wurtzite InN [P6$_{3}$mc], Al$_{\mathrm{i}}$ defect by DD-RSH-CAM + a hydrogenic model with r2SCAN's band mass (remark: an unsure finite-size correction; a lower state may be missing; this method missed its lab check) → E(+3/+2) - E$_{VBM}$ 0.63 eV, E$_{CBM}$ - E(+3/+2) 0.05 eV, E(+2/+1) - E$_{VBM}$ 0.66 eV, E$_{CBM}$ - E(+2/+1) 0.02 eV, E(+1/0) - E$_{VBM}$ 0.68 eV, E$_{CBM}$ - E(+1/0) 0.00 eV
amorphous In-Ga-Zn oxide (In:Ga:Zn = 1:1:2), Zn atom (bonded to 4 O; 3.35 Å from the defect) at interstitial H (charge +1; as a hydroxyl; nearest metals Zn at 2.5 Å, Zn at 2.6 Å, In at 2.8 Å, Zn at 2.8 Å and Zn at 2.9 Å) by LAK on r2SCAN geometries (remark: such values missed their lab check; a learned potential made the glass) → ⁶⁷Zn NMR quadrupolar coupling parameter C_Q 26.7 MHz
RuAl [Pm-3m], S bound to the Ru vacancy, 7 Ru and 4 Al around S, with one Al hop giving V_Al + Al_Ru by r²SCAN (remark: rough, from a coarse k-mesh) → Ω$_{rel}$ 1.5 Å3
interstitial O in amorphous In-Ga-Zn oxide (In:Ga:Zn = 10:1:1), at a site where it rests at charge 0 as a peroxide ion, with O bonded to In at 2.18 Å, In at 2.26 Å, and O bonded to In at 2.16 Å, In at 2.22 Å by HSE06 (remark: a learned potential made the glass; not checked against measurements, and a related check on crystals missed; the RPA puts such levels lower in energy; one site in one model) → E$_{CBM}$ - E(0/−2) 0.49 eV
amorphous Al$_{2}$O$_{3}$ at zero adsorbate coverage, reaction Al(hfac)3* + 3 H* (on O) → Al vacancy holding 3 H + Al(hfac)3(g) at a top Al atom (originally bonded to 3 O), surface area of 1.11 nm² per cell by ωB97M-V//r2SCAN+rVV10 (remark: not checked against measurements; a state may be metastable; crowded by its periodic images; one patch of a glass that a learned potential made) → desorption energy of the etching product 2.35 eV
interstitial hydrogen in amorphous gallium zinc oxide (Ga:Zn = 1:1), site-averaged (5 sites) with 1 Ga + 1 Zn in the surrounding shell by HSE06 (remark: a learned potential made the glass; not checked against measurements; in r2SCAN it would probably ionise first at some sites; a larger cell would probably lower r2SCAN's barrier at some sites) → lowest elementary-step barrier for H leaving a metal to become a hydroxyl, charge -1 1.53 eV
aqueous oxidation of the Si-Si bond of Si(OSiH3)2(SiH3)-SiH3 (a cluster model of silicon under its native oxide) by HO2⁻, 1 M etchant, +3 explicit H2O, multi-step oxidation by ωB97M-V/C-PCM//B3LYP-D4 (remark: this method missed its lab check; rough, as its top isn't a saddle) → maximum Gibbs energy rise from the reactants or any minimum to a later transition state at 25 °C 28.7 kJ/mol, per-bond log10 TST rate (rate in s⁻¹) for 1 M etchant at T = 25 °C 7.8
β-Ga$_{2}$O$_{3}$(010) prehydroxylated to 5.8 terminal and 5.8 bridging OH per nm² and then covered with 1.5 adsorbed HF per nm², reaction HF(g) → HF(surface, split or whole), surface area of 1.37 nm² per cell by HSE06//r2SCAN+rVV10 (remark: not checked against measurements) → mean ΔE$_{rxn}$ from zero up to this coverage -1.12 eV, mean energy of reaction for raising the coverage from 0.7 per nm² to this value -1.11 eV
amorphous mixed oxide of indium, gallium and zinc in the atomic proportions 2:1:3, O atom (bonded to 3 In and 1 Ga; 3.62 Å from the defect) at interstitial H (charge +1; as a hydroxyl; nearest metals Ga at 2.4 Å, In at 2.6 Å, In at 2.7 Å, In at 2.8 Å and In at 3.1 Å) by HSE06 on r2SCAN geometries (remark: such values missed their lab check; a learned potential made the glass) → ¹⁷O QCC (C_Q) -3.02 MHz
amorphous InGaZnO4 of low density (5.24 g/cm³), Ga atom (bonded to 4 O at 1.79 to 1.91 Å), defect-free, quenched sample 8 by r2SCAN with semicore states (remark: such values missed their lab check; a learned potential made the glass) → ⁷¹Ga quadrupolar coupling constant C_Q -23.9 MHz
isolated neutral Ga–Pd atom pair, lowest-lying state found, unrestricted orbitals by scalar-relativistic LDA (remark: unlike r2SCAN's) → difference between the numbers of majority- and minority-spin electrons at 0.5 Å 1, difference between the numbers of majority- and minority-spin electrons at 0.9 Å 1, difference between the numbers of majority- and minority-spin electrons at 1 Å 1
monoclinic HfO$_{2}$, nearest-neighbor N$_{\mathrm{O}}$–Al$_{\mathrm{Hf}}$ pair, charge +1, spin 1/2, on the O site with 3 Hf at a mean 2.08 Å, about C1 symmetry, nucleus: Hf with 6 O at 2.06 to 2.24 Å and 1 N at 2.14 Å, 2.14 Å from the atom with the most spin by r2SCAN on HSE06 geometries (remark: this charge is never the stable one) → N↑ − N↓ in the atom's Voronoi cell -0.010 electrons
adsorbed SiH$_{3}$(NiPr$_{2}$) on an isolated S-deficient MoS$_{2}$ monolayer, one out of every 16 upper-face S atoms being absent, 0.72 intact molecules per nm² by ωB97M-V//r2SCAN+rVV10 (remark: not checked against measurements) → E$_{slab}$+ads − E$_{slab}$ − E$_{ads}$,free -0.69 eV
RuAl2 [I4/mmm] by PBEsol + Boltzmann transport with electron-phonon scattering (remark: the same calculation in r2SCAN missed its lab check on Hall coefficients for a constant mean free path; its Fermi surface is small, so slight doping could change this greatly; it has a gap, or nearly one, in some functional, so may be no metal) → low-field Hall coefficient R$_{0}$ for H ∥ a at T = 295 K 330 ×10⁻¹⁰ m³/C, ordinary Hall coefficient R$_{0}$ in the low-field limit (T = 295 K, H ∥ c, negative for electrons) 272 ×10⁻¹⁰ m³/C, direction-averaged ordinary low-field Hall coefficient R$_{H}$ at 295 K (negative for electrons) 311 ×10⁻¹⁰ m³/C, phonon-limited Hall mobility at 295 K from direction-averaged transport coefficients 760 cm²/Vs
a 4-atom In cluster on Mo(110), lowest flat-lying form by r2SCAN+rVV10 → shortest In-In distance in the cluster 3.02 Å, shortest distance to a surface Mo atom 2.78 Å, q$_{B}$(cluster) -0.11 e, net Hirshfeld spin moment of the cluster 0.0 μ_B, E$_{adh}$ (vs. isolated cluster at its as-adsorbed geometry, positive if bound) 9.27 eV
anti-NiAs-type RhB, single-crystalline, specularity parameter p = 0, average over crystal orientations by RPBE + a Boltzmann size-effect model (remark: not checked against measurements; its bulk resistivity comes from a calculation that missed its lab check) → film resistivity ρ at t = 5 nm, T = 295 K 25.7 uOhm cm, film resistivity ρ at t = 10 nm, T = 295 K 17.7 uOhm cm, film resistivity ρ at t = 20 nm, T = 295 K 13.2 uOhm cm, film resistivity ρ at t = 50 nm, T = 295 K 10.3 uOhm cm